Crystal & Case & Method & Remark & Binding energy E$_{b}$ of the hafnium 4f7/2 level with respect to the vacuum level of the surface without adsorbates (calibrated to one measured line) [eV] \\
\hline
hydroxylated monoclinic HfO$_{2}$(001) surface (7.6 bridging OH/nm²) & surface Hf atom (bonded to 6 O, and to N of the adsorbate; 1.0 Å below the adsorbate-free surface's top heavy atom; one of 2 alike) beside intact adsorbed Hf(NMe2)4, surface coverage 0.95 nm⁻² & r2SCAN ΔSCF on r2SCAN+rVV10 geometries & its lab check passed, but had no case like this; its calibration, in a metal, may not carry over; at best metastable, as a reacted form is lower; less sure for a transition metal in a compound & 21.24 \\